{"formula": "[Sc(H2PO4)2(H2O)4]⁺ in aqueous solution", "case": "octahedral, singlet, ligand bound by 2 phosphoryl O, protonated at phosphoryl O ×4; ligand, in any protonation state: phosphate", "xc": "B3LYP-D4/C-PCM with no outer waters", "shortest Sc–O(phosphoryl) bond length [Å]": 2.018, "longest Sc–O_phosphoryl bond length [Å]": 2.026, "distance from Sc to the nearest coordinated water oxygen [Å]": 2.155, "greatest scandium–oxygen bond length to an aqua ligand [Å]": 2.192}